Computed values

C$_{14}$H$_8$S$_6$ in P2$_1$/c, at 4 GPa
functional: r2SCAN+D3(BJ)
min. optical phonon freq. at Γ (imag. as negative): 23.32 1/cm

PtFeMnTi in F-43m
functional: DFT (r2SCAN)
remark: doubtful
min. optical phonon freq. at Γ (imag. as negative): 171.9 1/cm